Computed values

We ran PET-OMAD-S (machine-learned potential) on ScTa6Nb2 [Immm] and found that its formation energy from the elements is 0.08 eV atom⁻¹. We ran BEEF-vdW on Ga2PdRu [Fm-3m, No. 225] (remark: doubtful: it includes the strain energy of another functional's geometry) and found that its formation energy from the elements is -0.40 eV atom⁻¹. We ran r2SCAN meta-GGA on CdIn3Ir2Sr4 [Cm, No. 8] and found that its formation energy from the elements is -0.43 eV atom⁻¹. When Ca2SnSiO6 [C2/m] is calculated with WC, the formation energy from the elements is -2.67 eV atom⁻¹. When LaMg2Zn4 [I4/mmm, No. 139] is calculated with r2SCAN meta-GGA, the formation energy from the elements is -0.25 eV atom⁻¹. When Sb6Te3Se [Pm] is calculated with PET-MAD-S 1.6 (machine-learned potential), the formation energy from the elements is -0.09 eV atom⁻¹. We ran GGA-PBEsol on AlPtTa [F-43m, No. 216] and found that its formation energy from the elements is -0.65 eV atom⁻¹. We ran GGA-PBEsol on Pd3PtSi4Zr2 [C222, No. 21] and found that its formation energy from the elements is -0.88 eV atom⁻¹. When Y6GaTe5 [C2/m] is calculated with r2SCAN meta-GGA, the formation energy from the elements is -1.50 eV atom⁻¹. We ran r2SCAN meta-GGA on La2Ru5Si4 [Fmmm, No. 69] and found that its formation energy from the elements is -0.83 eV atom⁻¹. When CCuN2 [Cmcm, No. 63] is calculated with GGA-PBEsol (remark: doubtful: two programs disagree under PBEsol), the formation energy from the elements is 0.31 eV atom⁻¹. When AgGaSTe [I212121, No. 24] is calculated with r2SCAN+SOC, the formation energy from the elements is -0.46 eV atom⁻¹.